First-principles data

- CdBeSSe in P3m1: MACE-MPA-0 (machine-learned potential) atomic volume 21.5 Å³/atom
- S4SbV in P3m1, (0001) in-plane biaxial strain of -3%: PBE+D3(BJ) atomic volume 19.0 Å³/atom